Formula  Symmetry  System  Functional  Effective mass of electrons [m_e]
TiSi3O8  P3  P = 1.5 GPa  PBE  3.57